Simulation summary

amorphous gallium zinc oxide with an atomic Ga:Zn ratio of 2:1, Ga atom (bonded to 4 O at 1.82 to 1.90 Å), defect-free, melt-quenched sample 5
functional: r²SCAN with semicore states
remark: such values missed their lab check; a learned potential made the glass
nuclear quadrupole coupling constant C_Q of ⁷¹Ga: 20.3 MHz

gas-phase dissociative electron attachment e⁻ + MoCpMe2 → MoCpMe⁻ + CH3
functional: CCSD(T)//ωB97X-D3(BJ)
remark: not checked against measurements; a ground state's spin is unsure
thermochemical reaction threshold ΔE(0 K): 1.62 eV